Within r2SCAN+rVV10, Fe2PtNi9 (P4/mmm) is found to have a magnetization M of 1.1 μB per atom. Within r2SCAN+rVV10, FeS6F2 (P-1, #2) (opposite spins on successive (010) layers) is found to have a magnetization M of 0.0 μB per atom.